Computed values

Formula	Space group	System	measured	Functional	Remark	Result
amorphous Si4O5N2 network	-	one He atom, TS at one cell's bottleneck, 7 Si/3 N/4 O ring, center 2.21 Å from nearest undisplaced glass atom, min. contact He–O 2.33 Å	-	r2SCAN+rVV10	a learned potential made the glass	q_Bader(He) -0.02 e; maximum atomic displacement of the glass 0.12 Å; strain energy E_strain of the host glass 0.03 eV
GaMe3 adsorbed on hydroxylated anatase TiO2(001), with 4.7 terminal OH per nm²	-	molecularly adsorbed at 0.78 per nm²	-	r2SCAN+rVV10	not checked against measurements; the real surface's reconstruction is left out	adsorption energy E_ads (negative = exothermic) -0.94 eV
C15 LaOs2	Fd-3m	-	a = 7.736 Å (C15 Cu2Mg type)	r2SCAN meta-GGA	-	unit cell dimension a 7.725 Å
adlayer of Cp on Al-terminated γ-TiAl(110)	-	supercell area of 1.83 nm²	-	RPBE//rev-vdW-DF2	not checked against measurements; the surface itself rearranges	average formation energy per adsorbate at a coverage of 4.9 nm⁻², relative to gas-phase CH4 and H2 7.57 eV
beta-Si3N4	P63/m	Ge on Si's site next to a vacancy of N, charge -1, on the N site with 3 Si at 1.73 to 1.74 Å, atom: Si with 3 N at 1.73 to 1.80 Å, 1.7 Å from the defect	-	PBEsol ΔSCF on r2SCAN geometries	such values missed their lab check; the frozen core may make Si's shifts 10 to 20% too large	binding-energy shift of the Si 2p photoemission peak from its position in the defect-free material -1.41 eV
a rearranged form of amorphous Al2O3 with F, after adsorbing 0.9 HF per nm²	-	1.11 nm² cell	-	r2SCAN+rVV10	a rebuilt layer, which a real surface needn't reach; from a provisional projection; one patch of a glass that a learned potential made	mean F-Al ICOHP for added F bonded to 1 Al -7.71 eV; ICOBI-derived mean bond order of F–Al bonds formed by added F having 1 Al in the first coordination shell 0.64
PSG with a 1:8 P:Si atomic ratio (modeled as Si32P4O74)	-	reaction Si-O + HBr → Si-Br + H-O of one molecule with one Si-O bond, at the bond with the most stable TS found	-	rev-vdW-DF2 on r2SCAN+rVV10 geometries	barely checked against measurements; the glass is a bond-switching model; probably about 0.2 eV too low, to judge by coupled cluster on molecules	reaction barrier measured from the molecule's most stable state beside the bond 0.84 eV
Ru(0001) (bare) versus SiOCH, represented by methylated amorphous SiO2 with 2.8 Si–CH3 and 1.4 OH per nm²	-	initial uptake of dicarbonyl(cyclopentadienyl)cobalt after the inhibitor acetylacetone (enol) (100 Pa; a full layer wherever it stays), at 10 Pa precursor	-	transition-state theory on r2SCAN+rVV10 (no better than guessing on published processes)	this method missed its lab check on sticking probabilities; first steps on ideal surfaces, not a film's selectivity; one patch of a glass that a learned potential made; the slab may have a lower form; this approach missed its lab check on selectivity; uptake on Ru(0001) may be too high	log10[uptake rate on Ru(0001) / uptake rate on SiOCH] at 150 °C 12.1; log10[uptake rate on Ru(0001) / uptake rate on SiOCH] at 250 °C 8.9; log10[uptake rate on Ru(0001) / uptake rate on SiOCH] at 350 °C 7.1